First-principles data

Within LAK on r²SCAN geometries, an O atom (bonded to 2 Ga and 1 Zn at 1.88 to 1.97 Å) in amorphous InGaZnO₄ with a low mass density of 5.53 g cm⁻³ (defect-free, quenched sample 4) (remark: such values missed their lab check; a learned potential made the glass) is found to have a ¹⁷O QCC (C_Q) of 5.02 MHz.